Simulation summary

According to DFT-PBEsol, CoNi3Cu3 [Cm] has a lattice constant a of 4.291 Å, a lattice parameter b of 2.476 Å, a unit-cell parameter c of 14.33 Å, a ρ_calc of 9.331 g/cc, a mean distance to the closest neighbouring atom of 2.453 Å and a mean nearest-neighbour (NN) distance of cobalt for a coordination number of 12 of 2.476 Å. According to DFT (r2SCAN), P substituting for Ge in Si7C5Ge2 [Imm2] (1 in 4) has a lattice constant a of 3.172 Å, a lattice parameter b of 23.82 Å, a unit-cell parameter c of 4.658 Å, a mean distance between the dopant and its 4 nearest neighbours of 2.227 Å and a per-atom volume change ΔV/V0 of -0.528 %. At the DFT (r2SCAN) level, V substituting for Mn (next to 4 Co and 4 Mn) in Mn2CoAl [F-43m] (1 in 16) (remark: doubtful) shows a lattice constant a of 5.930 Å, a mean distance between the dopant and its 8 nearest neighbours of 2.507 Å and a per-atom volume change ΔV/V0 of 1.202 %. According to DFT (r2SCAN), As substituting for Se (site 2 of 3) in Sn3GeSe4 [Pmn21] (1 in 16) has a lattice constant a of 11.89 Å, a lattice parameter b of 5.955 Å, a unit-cell parameter c of 5.970 Å, a mean distance between the dopant and its 6 nearest neighbours of 2.900 Å and a per-atom volume change ΔV/V0 of -5.045 %. At the r²SCAN+D3(BJ) level, SbSe2 [R-3m, #166] shows a lattice constant a of 3.841 Å, a unit-cell parameter c of 37.43 Å, a ρ_calc of 5.827 g/cc, a mean distance to the closest neighbouring atom of 2.772 Å and an average interlayer spacing of 6.238 Å. At the DFT (r2SCAN) level, a cadmium substitutional on gold (9-fold site) in Zn6Au4Sr [P-6m2, #187] (dopant: Cd, 12.5%) (remark: doubtful: the k-mesh, or the interpolation on it, may be too coarse) shows a lattice constant a of 7.366 Å and a unit-cell parameter c of 4.304 Å. According to DFT (r2SCAN), a gallium substitutional on germanium in AgScGe [P-6m2, #187] (1 out of 12) has a lattice constant a of 4.337 Å, a unit-cell parameter c of 6.908 Å, a mean distance between the dopant and its 10 nearest neighbours of 2.866 Å and a per-atom volume change ΔV/V0 of 0.070 %. According to DFT (r2SCAN), ordered Sc0.375In0.25Al0.375N [P2/m, #10] has a lattice constant a of 5.348 Å, a lattice parameter b of 6.240 Å and a unit-cell parameter c of 5.367 Å. At the r²SCAN+D3(BJ) level, a niobium substitutional on molybdenum (site 2 of 2) in Mo3TaSe8 [Imm2, #44] (1 out of 6) shows a lattice constant a of 3.365 Å, a lattice parameter b of 25.63 Å, a unit-cell parameter c of 5.833 Å, a mean distance between the dopant and its 6 nearest neighbours of 2.569 Å and a per-atom volume change ΔV/V0 of 0.740 %. According to DFT (r2SCAN), a niobium substitutional on nickel in B2 nickel monoaluminide [Pm-3m, #221] (1 out of 16) has a lattice constant a of 2.894 Å, a mean distance between the dopant and its 8 nearest neighbours of 2.609 Å and a per-atom volume change ΔV/V0 of 3.268 %. According to DFT-PBEsol, a gadolinium substitutional on lanthanum in Pd2LaMg2 [I4/mmm, #139] (1 out of 5) has a lattice constant a of 4.095 Å, a unit-cell parameter c of 12.38 Å, a mean distance between the dopant and its 8 nearest neighbours of 3.162 Å and a per-atom volume change ΔV/V0 of -0.939 %. According to DFT (r2SCAN), Mo3V [Fm-3m, #225] has a lattice constant a of 6.213 Å, a ρ_calc of 9.383 g/cc, a mean distance to the closest neighbouring atom of 2.690 Å and a separation of the closest pair of atoms of 2.690 Å. At the DFT (r2SCAN) level, Ti substituting for La in La2BiO2 [I4/mmm] (1 in 10) shows a lattice constant a of 4.036 Å, a unit-cell parameter c of 13.92 Å, a mean distance between the dopant and its 4 nearest neighbours of 1.936 Å and a per-atom volume change ΔV/V0 of -4.124 %. At the DFT (r2SCAN) level, an indium substitutional on mercury (next to 4 Se) in ordered Cd0.2Hg0.8S0.2Se0.8 [F222, #22] (1 out of 12) shows a lattice constant a of 6.142 Å, a lattice parameter b of 6.158 Å, a unit-cell parameter c of 30.63 Å, a mean distance between the dopant and its 4 nearest neighbours of 2.625 Å and a per-atom volume change ΔV/V0 of 0.981 %. According to hybrid DFT (HSE06), a nitrogen substitutional on oxygen (3-fold site) in WMg2O5 [Cmcm, #63] (1 out of 30) has a lattice constant a of 3.791 Å, a lattice parameter b of 10.10 Å, a unit-cell parameter c of 10.04 Å, a mean distance between the dopant and its 3 nearest neighbours of 2.082 Å and a per-atom volume change ΔV/V0 of 0.342 %. At the DFT-PBEsol level, AgV2Zr3 [P4/mmm, #123] shows a lattice constant a of 3.218 Å, a unit-cell parameter c of 10.52 Å, a ρ_calc of 7.371 g/cc, a mean distance to the closest neighbouring atom of 2.842 Å and a mean nearest-neighbour (NN) distance of vanadium for a coordination number of 12 of 2.948 Å. At the DFT (r2SCAN) level, Zn2RhTi3 [P4mm, #99] shows a lattice constant a of 3.140 Å and a unit-cell parameter c of 9.251 Å. At the DFT (r2SCAN) level, a lanthanum substitutional on niobium in cubic NbBaO3 (1 out of 7) shows a lattice constant a of 4.169 Å, a mean distance between the dopant and its 6 nearest neighbours of 2.307 Å and a per-atom volume change ΔV/V0 of 5.175 %. At the DFT (r2SCAN) level, CaHfN2 [R-3m] shows a lattice constant a of 3.279 Å, a unit-cell parameter c of 16.75 Å, a ρ_calc of 7.878 g/cc, a mean distance to the closest neighbouring atom of 2.297 Å and a separation of the closest pair of atoms of 2.235 Å. At the DFT (r2SCAN) level, Hf3ZrO [P1] shows a lattice constant a of 5.625 Å, a lattice parameter b of 6.055 Å and a unit-cell parameter c of 6.055 Å. At the DFT (r2SCAN) level, Ba2MgAl7 [P-4m2] shows a lattice constant a of 4.591 Å and a unit-cell parameter c of 11.56 Å. According to DFT (r2SCAN), Zr substituting for Ti in TiIrGe [P63/mmc] (1 in 12) has a lattice constant a of 4.342 Å, a unit-cell parameter c of 5.512 Å, a mean distance between the dopant and its 14 nearest neighbours of 2.890 Å and a per-atom volume change ΔV/V0 of 1.231 %. According to DFT (r2SCAN), a phosphorus substitutional on carbon (next to 4 Si) in SnSi5C6 [C222, #21] (1 out of 12) has a lattice constant a of 4.543 Å, a lattice parameter b of 13.57 Å, a unit-cell parameter c of 4.545 Å, a mean distance between the dopant and its 4 nearest neighbours of 2.181 Å and a per-atom volume change ΔV/V0 of 4.818 %. At the DFT (r2SCAN) level, AlY4S3 [Cmmm, #65] shows a lattice constant a of 8.171 Å, a lattice parameter b of 11.40 Å and a unit-cell parameter c of 3.901 Å. According to DFT (r2SCAN), a phosphorus substitutional on arsenic (next to 3 Hf and 3 Mn) in HfMnAs2 [P-3m1, #164] (1 out of 16) has a lattice constant a of 3.748 Å, a unit-cell parameter c of 12.41 Å, a mean distance between the dopant and its 6 nearest neighbours of 2.621 Å and a per-atom volume change ΔV/V0 of -0.652 %. According to DFT (r2SCAN), a rhodium substitutional on silicon (site 5 of 5) in silicon carbide [P3m1, #156] (1 out of 20) has a lattice constant a of 3.090 Å, a unit-cell parameter c of 12.65 Å, a mean distance between the dopant and its 4 nearest neighbours of 2.006 Å and a per-atom volume change ΔV/V0 of 1.283 %. According to DFT (r2SCAN), ordered GaP0.25As0.5Sb0.25 [Amm2, #38] has a lattice constant a of 4.052 Å, a lattice parameter b of 8.118 Å and a unit-cell parameter c of 11.46 Å. At the DFT (r2SCAN) level, YCu4Al2 [I4/mmm] shows a lattice constant a of 6.351 Å and a unit-cell parameter c of 5.109 Å. According to DFT (r2SCAN), Co substituting for Rh in AcRhH6 [R-3m] (1 in 4) has a lattice constant a of 4.777 Å, a unit-cell parameter c of 12.03 Å, a mean distance between the dopant and its 6 nearest neighbours of 1.526 Å and a per-atom volume change ΔV/V0 of -2.024 %. According to DFT (r2SCAN), a silver substitutional on nickel in CuAl2-type NiTa2 (1 out of 8) has a lattice constant a of 6.241 Å, a unit-cell parameter c of 4.859 Å, a mean distance between the dopant and its 10 nearest neighbours of 2.676 Å and a per-atom volume change ΔV/V0 of 2.034 %. According to DFT (r2SCAN), NiPdSb [F-43m, #216] has a lattice constant a of 5.896 Å. At the DFT-PBEsol level, Fe substituting for Mn in MnIn2S2Se2 [Cm] (1 in 4) shows a lattice constant a of 6.882 Å, a lattice parameter b of 4.046 Å, a unit-cell parameter c of 12.06 Å, a mean distance between the dopant and its 5 nearest neighbours of 2.416 Å and a per-atom volume change ΔV/V0 of -0.524 %.